First-principles data

According to HSE06, chalcopyrite ZnGeN$_{2}$ has a calculated minimum direct band gap of 3.02 eV, a density of 6.08 g/cm3 and an energy above the convex hull of competing phases of 9 meV/atom. When ZnGeN2 (Pna21) is measured, the band gap is 3.2 eV.

According to HSE06, Ce$_{3}$O$_{2}$N$_{2}$Te (space group P$\bar{4}$m2, #115) has a calculated minimum direct band gap of 1.50 eV.

At the HSE06 level, MgWO$_{4}$ (space group C2/m, #12) shows a calculated minimum direct band gap of 5.90 eV. Measurements on MgWO4 (wolframite, P2/c) find a band gap of 4.06 eV (direct, optical absorption).

At the HSE06 level, K$_{3}$RhH$_{4}$F$_{10}$ (space group P$\bar{1}$, #2) shows a calculated minimum direct band gap of 4.53 eV.